First-principles data

NaBe4As3 (space group R-3m)
functional: PET-OMat-S (machine-learned potential)
G_Hill: 39.05 GPa
Young's modulus E in the Hill approximation: 95.32 GPa
stiffness matrix element C11: 145.3 GPa
stiffness matrix element C12: 29.92 GPa
stiffness matrix element C13: 22.96 GPa
stiffness matrix element C33: 86.30 GPa

Ca₂AuO₂Br (space group R3̄m)
functional: PET-MAD-S 1.6 (machine-learned potential)
G_Hill: 24.13 GPa
Young's modulus E in the Hill approximation: 64.10 GPa
stiffness matrix element C11: 102.7 GPa
stiffness matrix element C12: 48.85 GPa
stiffness matrix element C13: 35.51 GPa
stiffness matrix element C33: 113.9 GPa